Calculated properties

hybrid DFT (HSE06) predicts that potassium tetrafluoropalladate(II) (K2PdF4) (C2/m) has a computed band gap of 4.37 eV.
Our DFT code (r2SCAN) gives diamond (C) with 10^19 cm⁻³ of beryllium incorporated during growth at 1700 °C (remark: an upper limit) a log10 of the compensating charge per cm³ of 12.
DFT (r2SCAN) gives the (100) surface of AcPt2Si2 (I4/mmm) a surface energy of 1.30 J/m2.
VASP (PBE+U) gives the C center in GaN a level above the valence edge of 0.8810 eV, a barrier to hole capture of 0.205 eV, a log10 of the hole capture coefficient of -6.81 cm³/s and a radiative electron capture coefficient of 0.485 10⁻¹³ cm³/s.